Simulation summary

compound, symmetry, case, functional, remark, result
low-density non-crystalline InGaZnO4 (mass density 5.24 g/cm³), -, "Ga atom (bonded to 4 O at 1.82 to 1.88 Å) (the lower in coupling of 2 such), pristine, quenched model 7", LAK on r2SCAN geometries, such values missed their lab check; a learned potential made the glass, ⁷¹Ga QCC (C_Q) -12.3 MHz
missing O atom near the interface of amorphous HfO2 with amorphous InGaZn4O7, -, "d = 2.0 Å from interface 2 into a-InGaZn4O7, first shell 1 Ga / 1 In / 2 Zn", HSE, one site in one model; one charge is only metastable; the defect moves or rebonds away from this site; includes a wider rearrangement of the stack; not converged with the cell's size; a lower structure may be missing; this method missed its lab check, "E(+2/+1) − E_V, with E_V of amorphous InGaZn4O7 3.69 eV; conduction band minimum of amorphous InGaZn4O7 minus the (+2/+1) charge transition level -1.22 eV; E(+2/+1) − E_V, with E_V of amorphous HfO2 3.71 eV; conduction band minimum of amorphous HfO2 minus the (+2/+1) charge transition level 1.84 eV"
regular Si-Si bond site in the near-interface region of SiO2 on (001)-oriented Si0.5Ge0.5 pseudomorphically strained to Si, -, "1.6 Å into the Si0.5Ge0.5 from interface 1, total charge 0, reaction: Si-Si + H2 → Si-H + H-Si", HSE, one path at one site in one model; not checked against measurements, relative energy of the transition state (zero: separated neutral site and H2 gas molecule) 2.49 eV; formation energy of the final state from the neutral site and gas-phase H2 0.84 eV
Mo-doped polar orthorhombic (Pca2_1) HfO2 with Mo on 12.5% of the cation sites and compensating vacancies on 6.25% of the cation sites, -, "stress-free, one Hf26Mo4O64 SQS, most favourable unconstrained ferroelectric reversal path identified in a cell of 32 f.u.", r2SCAN+rVV10, not checked against measurements; the path passes a structure below both polar states; the saddle is unconfirmed, "energy barrier to polarisation reversal, ΔE_b 23.5 meV per formula unit"
indium-doped wurtzite GaN (33.3% of cation sites), -, "stress-free, Ga32In16N48 SQS supercell, one configuration", r2SCAN+rVV10, -, ρ 6.520 g cm⁻³; effective frequency of polar phonons polarised perpendicular to c 517 cm^-1; effective polar phonon frequency (∥ c) 494 cm^-1
clean (0001) surface of ruthenium, -, "reaction [S]* + HfCl4 → Cl* + [S]HfCl3* at a full inhibitor layer of benzenethiol (bound by PhSH → C6H5* + S* + ½ H2; 1.9 per nm²), 1.57 nm² supercell", optB88-vdW//r2SCAN+rVV10, not checked against measurements; an unconfirmed saddle, E_TS relative to the separated reactants -0.42 eV; activation energy from the adsorbed state 0.37 eV
"the aqueous conversion of [As(HPO4)(OH)4]⁻ (trigonal bipyramidal, singlet, ligand bound by 1 phosphoryl O, protonated at phosphoryl O) to [AsO(H2PO4)(OH)3]⁻ (trigonal bipyramidal, singlet, ligand bound by 1 phosphoryl O, protonated at phosphoryl O ×2)", -, "balanced by liquid water; ligand, in any protonation state: phosphate", PBE0-D3(BJ)/SMD//B3LYP-D4 with no outer waters, not checked against measurements, change in standard Gibbs free energy at 25 °C 9.3 kJ/mol
Si4O5N2 on a Si(001) substrate, -, "Si dangling bond (backed by three Si, a model of the Pb1 centre) near the interface, 1.0 Å into the Si from interface 2, total charge +1, reaction: Si-H + H on an anion → bare Si + H2", HSE, one path at one site in one model; the H2 is bound to the site; this method missed its lab check, E_a (forward) 0.55 eV; barrier height for the reverse reaction 0.11 eV; energy of the final state relative to the initial state 0.44 eV
oxygen vacancy with incorporated nitrogen near the interface between amorphous Al2O3 and the amorphous InGaZnO4 beneath it, -, "0.6 Å deep in a-Al2O3, measured from interface 1", TASK, one site in one model; a metastable level in HSE06; the glass itself may hold the carrier; includes a wider rearrangement of the stack; its depth differs with its charge; the same calculation in HSE06 missed its lab check, "E(+2/+1) − E_V, with E_V of amorphous InGaZnO4 0.88 eV; E(+1/0) − E_V, with E_V of amorphous InGaZnO4 0.37 eV"
perovskite SrTiO3/BaTiO3 (111) superlattice, -, "2 and 2 cation planes in turn, stress-free, space group Cm, pseudocubic axes a ≤ b ≤ c, single domain at 0 K and fixed strain", DFT-LDA, "the same calculation in r2SCAN+rVV10 missed its lab check; the cell is polar, so this may be a frozen ferroelectric's response; omits the quantum motion that keeps real SrTiO3 non-polar", isotropic average of the static dielectric tensor 220; static permittivity ε_⊥ perpendicular to the layers 222; static dielectric tensor component ε_aa 248; static dielectric constant along b 248; static ε_r along c 163
decomposition of chemisorbed or physisorbed CH3N(CH)CH2CH2N(CH2)CH3 to surface-bound CH3N(C)CH2CH2N(CH2)CH3 and H on Al/Co-terminated CoAl(110), -, -, harmonic transition-state theory on RPBE//rev-vdW-DF2, -, log10 of the forward rate constant in s⁻¹ at 200 °C 13.0; log10 of the forward rate constant in s⁻¹ at 300 °C 13.1; log10 of the forward rate constant in s⁻¹ at 400 °C 13.1; base-10 logarithm of the per-site reverse rate constant in s⁻¹ at 300 °C and unit coverages -2.4
C, Fd-3m, "interstitial Mn, charge +1", HSE, "from a small supercell, whose images affect the defect strongly", on-site IFC of Mn (softest axis) 60.0 eV/Å²; on-site force constant of Mn along the intermediate principal axis 65.2 eV/Å²; on-site force constant of Mn along the stiffest direction 65.2 eV/Å²